Calculated properties

## Mg5NbO6 (C2/m)
r2SCAN meta-GGA results
mean interatomic distance between magnesium and its 6 nearest neighbouring atoms: 2.118 Å